Computed values

## Hf3Zn3N (space group Fd-3m), substitutional Ge impurity at the Zn site (6-fold site), site fraction 1/12
SevenNet-0 (machine-learned potential) results
substitution energy: -0.24 eV

## stannite-type Cu2HgSiTe4, substitutional Sb impurity at the Si site, site fraction 1/5
PBEsol results
remark: doubtful
substitution energy: 0.61 eV